Simulation summary

Crystal  Method  Remark  Result
Au3Fe on top of amorphous HfO2  r2SCAN  a learned potential made the glass  Φ_m,vac (separated metal slab) 4.922 eV; unrelaxed work of adhesion 0.723 J/m^2
crystalline TaZr on top of amorphous Al2O3, interfacial oxygen 2 nm⁻²  r2SCAN  a learned potential made the glass  Φ_m,vac (separated metal slab) 4.090 eV; unrelaxed work of adhesion 3.285 J/m^2
BiW on top of amorphous HfO2  r2SCAN  a learned potential made the glass  Φ_m,vac (separated metal slab) 4.036 eV; unrelaxed work of adhesion 0.211 J/m^2
crystalline MoNbC2 on top of amorphous ZrO2, interfacial oxygen 2 nm⁻²  r2SCAN  a learned potential made the glass  Φ_m,vac (separated metal slab) 4.931 eV; unrelaxed work of adhesion 2.845 J/m^2
In3Ru on top of amorphous ZrO2  r2SCAN  a learned potential made the glass  Φ_m,vac (separated metal slab) 4.050 eV; unrelaxed work of adhesion 0.435 J/m^2
NbTa on top of amorphous HfSiO4  r2SCAN  a learned potential made the glass  Φ_m,vac (separated metal slab) 3.714 eV; unrelaxed work of adhesion 2.151 J/m^2
crystalline WAlN2 on top of amorphous HfO2  r2SCAN  a learned potential made the glass  Φ_m,vac (separated metal slab) 3.976 eV; unrelaxed work of adhesion 2.963 J/m^2
crystalline ReW on amorphous HfO2 with 4.5 O/nm² between them  r2SCAN  a learned potential made the glass  Φ_m,vac (separated metal slab) 5.733 eV; unrelaxed work of adhesion 3.872 J/m^2
Zr3Pb on amorphous ZrO2  r2SCAN  a learned potential made the glass  Φ_m,vac (separated metal slab) 3.450 eV; unrelaxed work of adhesion 2.902 J/m^2
crystalline Nb3HfC4 on top of amorphous Al2O3, interfacial oxygen 4.5 nm⁻²  r2SCAN  a learned potential made the glass  Φ_m,vac (separated metal slab) 4.805 eV
CoIn on top of amorphous HfO2  r2SCAN  a learned potential made the glass  Φ_m,vac (separated metal slab) 4.164 eV; unrelaxed work of adhesion 0.442 J/m^2
largely disordered Zn on top of amorphous HfO2, interfacial oxygen 4.5 nm⁻²  r2SCAN  a learned potential made the glass  Φ_m,vac (separated metal slab) 4.999 eV
Ta3Ru on top of amorphous ZrO2  r2SCAN  a learned potential made the glass  Φ_m,vac (separated metal slab) 4.043 eV; unrelaxed work of adhesion 3.408 J/m^2
crystalline NbZrN2 on top of amorphous HfSiO4, interfacial oxygen 7 nm⁻²  r2SCAN  a learned potential made the glass  Φ_m,vac (separated metal slab) 4.665 eV
largely disordered Mo3Sr on top of amorphous HfO2, interfacial oxygen 4.5 nm⁻²  r2SCAN  a learned potential made the glass  Φ_m,vac (separated metal slab) 2.953 eV
largely disordered Cd3Al on top of amorphous Al2O3, interfacial oxygen 4.5 nm⁻²  r2SCAN  a learned potential made the glass  Φ_m,vac (separated metal slab) 4.898 eV
crystalline RuTa on top of amorphous HfO2  r2SCAN  a learned potential made the glass  Φ_m,vac (separated metal slab) 4.320 eV; unrelaxed work of adhesion 3.400 J/m^2
largely disordered Ca3Nb on top of amorphous HfO2, interfacial oxygen 7 nm⁻²  r2SCAN  a learned potential made the glass  Φ_m,vac (separated metal slab) 3.020 eV
crystalline Pt3Nb on amorphous Al2O3 with 2 O/nm² between them  r2SCAN  a learned potential made the glass  Φ_m,vac (separated metal slab) 5.263 eV; unrelaxed work of adhesion 2.444 J/m^2
Mg3In on top of amorphous Al2O3  r2SCAN  a learned potential made the glass  Φ_m,vac (separated metal slab) 3.513 eV
largely disordered Al3Be on top of amorphous ZrO2, interfacial oxygen 4.5 nm⁻²  r2SCAN  a learned potential made the glass  Φ_m,vac (separated metal slab) 4.475 eV
largely disordered Au3Zr on top of amorphous Al2O3  r2SCAN  a learned potential made the glass  Φ_m,vac (separated metal slab) 3.858 eV; unrelaxed work of adhesion 2.512 J/m^2
crystalline W3Ag on top of amorphous ZrO2, interfacial oxygen 4.5 nm⁻²  r2SCAN  a learned potential made the glass  Φ_m,vac (separated metal slab) 5.433 eV; unrelaxed work of adhesion 2.640 J/m^2
crystalline NbVC2 on top of amorphous Al2O3, interfacial oxygen 7 nm⁻²  r2SCAN  a learned potential made the glass  Φ_m,vac (separated metal slab) 5.095 eV